wurtzite GaN, arsenic–fluorine defect pair (As(N)–F(i)), charge 0, spin 1/2, about Cs symmetry, nucleus: Ga with 4 N at 1.97 to 2.01 Å and 1 F at 2.04 Å, 3.79 Å from the atom with the most spin, mean of 2 alike
functional: DFT-HSE06
remark: this charge is never the stable one; the isotropic part lacks core polarization
Fermi contact term for ⁶⁹Ga: -13.1 MHz
anisotropic part (A∥ − a_iso)/2 of the ⁶⁹Ga hyperfine interaction: 0.46 MHz